Computed values

crystal, space group, case, method, calculated energy gap [eV]
SiAs4Te7, P-3m1, -, r²SCAN+rVV10, 0.17
ordered Cs1.75Li1.25As7, "Fd-3m, No. 227", -, HSE06, 1.85
Mn2Pd, "Pnma, No. 62", -, r2SCAN, 0.00
InMoN2, "P42/mmc, No. 131", -, r2SCAN, 0.00
MgBe2N2, P-4m2, -, r2SCAN, 4.42
NaLiS, "P4/nmm, No. 129", -, r²SCANh, 4.47
Ca5Fe6O14, "Cmc21, No. 36", -, HSE06, 3.96
Ba3Sr4La3Gd3NiTe12, "P1, No. 1", -, r2SCAN, 0.00
La3GaO6, "Cmc21, No. 36", -, HSE06, 5.47
YNiB, "P63/mmc, No. 194", spin polarization neglected, r2SCAN, 0.00
BaMn4F12, "P4/mmm, No. 123", -, HSE06, 0.00
Mg3TeO5, "P3121, No. 152", spin polarization neglected, r²SCAN+U+rVV10, 4.16
Cs3FeI3Br2F, "Pc, No. 7", -, HSE06, 2.32
Au5Ge3F, P1, -, PBEsol, 0.00
CoS, "P42/mnm, No. 136", -, r2SCAN, 0.31
VCrH4, "P4/mmm, No. 123", -, HSE06, 0.00
CdOI2, "P3, No. 143", -, r²SCAN+rVV10, 2.98
SrNi4O8, R-3m, -, r²SCAN+U, 0.52
Mo2O3, "R-3c, No. 167", -, r2SCAN, 0.00
Sc2ZrTe5, "P1, No. 1", spin polarization neglected, r²SCAN+rVV10, 0.06
K18BiP5, Cm, -, HSE06, 0.79
Ca3Y2Sb4, C2221, -, r2SCAN, 0.61
CoSiO4, "I-4, No. 82", -, HSE06, 2.50
Mg3Fe4Pd6ZnAl6, Pmmm, -, r2SCAN, 0.00